Computed values

* monoclinic HfO2 (space group P21/c), (001) surface, 7.9 Å film: DFT (PBEsol) (remark: doubtful: a label or description may not fit the structure that was computed) E$_{vac}$ − E$_{CBM}$ 2.9 eV; vs measured: HfO2 (phase not stated): electron affinity 2.7 eV
* Cs2PbO3 (space group Cmcm), neutral Cs interstitial, 36-atom cell, from the pure elements: DFT-LDA (remark: doubtful: it includes the strain energy of another functional's geometry) defect formation enthalpy ΔH$_{f}$ 0.0 eV
* AlVC$_{2}$(11-20) surface (space group P3m1), film 6.8 angstroms in thickness: rev-vdW-DF2 E$_{vac}$ − E$_{CBM}$ 4.2 eV
* ilmenite nickel(II) titanate: DFT (PBE) (remark: not the ground state) highest spin moment of any atom 1.530 μ_B; vs measured: ordered moment 2.2 μB (trigonal, for Ni, 4.2 K)
* SRO (space group I4/mcm): DFT (PBEsol) calculated band gap 0.0 eV; vs measured: SrRuO3 (Pnma): band gap 0 eV (a metal, no gap)
* SiGe$_{2}$N$_{4}$(0 1 0) surface (space group P2$_{1}$/m), film 4.5 angstroms in thickness: HSE06@PBE calculated band gap 1.7 eV
* cubic palladium diselenide, substitutional Sb impurity at the Se site (Sb$_{Se}$), 6.25% Sb-doped: rev-vdW-DF2 lattice constant a 6.247 Å, doped-site bond distance d$_{avg}$, averaged over the 4 nearest neighbours 2.651 Å, ΔV$_{atom}$/V$_{atom}$ 0.998 %
* tungsten disulfide (space group P6$_{3}$/mmc), atomically thin sheet, 2 layers thick: PBE+D3(BJ) energy of cleavage 0.6 J m⁻²